orthorhombic ZnPtSr2 (space group Amm2)
functional: HSE06
volume: 29.3 A^3/atom